(0001) surface of β-Si3N4 with 6.0 OH and 6.0 NH groups per square nanometre, reaction O-H* + MoO2Br2 → O-MoOBr2(OH)*, 1.50 nm² cell, gas at 10 Pa by transition-state theory on rev-vdW-DF2//r²SCAN+rVV10 (remark: this method missed its lab check on sticking probabilities; a lower path may exist; the slab has a lower form; with estimated vibrations) -> log10 of the forward rate constant from the adsorbed state (s⁻¹) at 250 °C 2.0